First-principles data

Compound  Space group  Case  Functional  Average distance from Nb to its 7 nearest neighbors [Å]  Average distance from Ta to its 7 nearest neighbors [Å]
B3NbTa  C2/m  2:2 superlattice  DFT-r2SCAN  2.422  2.420